{"compound": "IrFeRbO6", "space_group": "C2", "method": "r2SCAN+U", "magnetic moment per atom [μB per atom]": 0.22}
{"compound": "FeMn", "space_group": "C2/m", "method": "r2SCAN", "magnetic moment per atom [μB per atom]": 0.00}
{"compound": "TaMn2Na3S6", "space_group": "C2/m", "method": "r2SCAN", "magnetic moment per atom [μB per atom]": 0.00}
{"compound": "BaSrRuO4", "space_group": "I4mm", "method": "r2SCAN", "magnetic moment per atom [μB per atom]": 0.29}
{"compound": "L12 Pd3Fe", "space_group": "Pm-3m", "measured": "saturation moment per atom = 1.09 μB (Cu3Au type, 0 K, ordered state)", "method": "r2SCAN", "magnetic moment per atom [μB per atom]": 1.11}
{"compound": "CdCrPuO6", "space_group": "P-31c", "method": "r2SCAN", "magnetic moment per atom [μB per atom]": 0.44}
{"compound": "CuGd2RbS4", "space_group": "Cmcm", "method": "r2SCAN", "magnetic moment per atom [μB per atom]": 0.00}
{"compound": "Rb4LiF6", "space_group": "Cc", "method": "r2SCAN", "magnetic moment per atom [μB per atom]": 0.09}